formula  system  method  remark  change in apparent activation energy relative to the clean surface, both measured from the gas phase [eV]
reaction Ir(CH2CHCHCH2)(Cp)* → Ir(cyclo[CCHCHCHCH])(CH2CHCHCH2)* + H* on Ir(111) precovered with 5.6 NH per nm²  supercell area of 1.61 nm²  optB88-vdW//rev-vdW-DF2  the same calculation in rev-vdW-DF2 missed its lab check on clean surfaces' barriers; the layer has a lower arrangement that the search missed; counts from the reactant's rearranged layer; the top may be too high, as its layer is in a higher form than the reactant's; the search may have missed a lower arrangement of the layer; it binds differently on the clean surface  0.24
reaction Ti(CH3)2Cp2* + H* → Ti(CH3)Cp2* + CH4* on Si-terminated C54-TiSi2(111) precovered with 13.2 H per nm²  supercell area of 1.82 nm²  rev-vdW-DF2  this method missed its lab check on clean surfaces' barriers; the layer has a lower arrangement that the search missed; the surface itself rearranges; the search may have missed a lower arrangement of the layer; may include a further rebuilding of the surface; only an estimate, as no saddle converged; the clean surface's cell may differ in width  0.16
HCOOH* → CHOH* + O* on Ru(0001) with 1.3 chd per nm²  1.59 nm² cell, chd: 1,3-cyclohexadiene  r²SCAN+rVV10//rev-vdW-DF2  the same calculation in rev-vdW-DF2 missed its lab check on clean surfaces' barriers; the search may have missed a lower arrangement of the layer; the clean surface's cell may differ in width  0.20
HI(ads) → H(ads) + I(ads) on Mo(110) at 10.7 nm⁻² F precoverage  supercell area of 1.12 nm²  r²SCAN+rVV10//rev-vdW-DF2  the same calculation in rev-vdW-DF2 missed its lab check on clean surfaces' barriers; the layer has a lower arrangement that the search missed; the layer rearranges into a higher form than its reference, and a lower one may exist; the saddle is mainly another motion than the bond's breaking; the clean surface's value is doubtful  0.41
CH₃CH(CH₃)OH* dissociating to CH₃C(CH₃)OH* + H* on Rh(111) at 2.5 Me-amd/nm²  1.57 nm² cell, Me-amd: N,N'-dimethylacetamidinate  optB88-vdW//rev-vdW-DF2  the same calculation in rev-vdW-DF2 missed its lab check on clean surfaces' barriers; it binds differently on the clean surface; the clean surface's cell may differ in width  0.19
dissociation of adsorbed SiH₂Cl₂ into adsorbed SiH₂Cl and adsorbed Cl on the Si-terminated (011) surface of PtSi (b < a < c setting) precovered with 5.1 F per nm²  supercell area of 1.58 nm²  optB88-vdW//rev-vdW-DF2  the same calculation in rev-vdW-DF2 missed its lab check on clean surfaces' barriers; it binds differently on the clean surface  1.31
reaction RhF5* → RhF4* + F* on Si-terminated MnP-type RhSi(011) (axes b < a < c) precovered with 7.6 F per nm²  supercell area of 1.58 nm²  RPBE//rev-vdW-DF2  the surface itself rearranges; the layer rearranges into a higher form than its reference, and a lower one may exist; the search may have missed a lower arrangement of the layer; the clean surface's value is doubtful  2.86
reaction TiCpCl3* → Ti(cyclo[CCHCHCHCH])Cl3* + H* on Al-terminated Al3Ti(110) precovered with 5.0 C2H5 per nm²  supercell area of 1.4 nm²  rev-vdW-DF2  this method missed its lab check on clean surfaces' barriers; the layer rearranges into a higher form than its reference, and a lower one may exist; it binds differently on the clean surface  1.84
SiCl₄(ads) → SiCl₃(ads) + Cl(ads) on WSi₂(112) (tetragonal, Si termination, Br precoverage 6.4 nm⁻²)  supercell area of 1.24 nm²  r²SCAN+rVV10//rev-vdW-DF2  the same calculation in rev-vdW-DF2 missed its lab check on clean surfaces' barriers; the layer has a lower arrangement that the search missed; the surface itself rearranges; counts from the reactant's rearranged layer; the top may be too high, as its layer is in a higher form than the reactant's; the clean surface's value is doubtful; it binds differently on the clean surface  1.51
reaction Cu(hfac)(cod)* → Cu(cyclo[CH2CH2CHCHCH2CHCHCH])(hfac)* + H* on Al-terminated θ-CuAl2(001) precovered with 1.6 hfac per nm²  1.83 nm² cell, cod: 1,5-cyclooctadiene, hfac: hexafluoroacetylacetonate  rev-vdW-DF2  this method missed its lab check on clean surfaces' barriers; the barrier may be far too high, as the path may not begin at the reactant's lowest pose; the surface itself rearranges; the layer rearranges into a higher form than its reference, and a lower one may exist; the barrier may be too low, as DFT didn't follow the whole path; it binds differently on the clean surface  1.28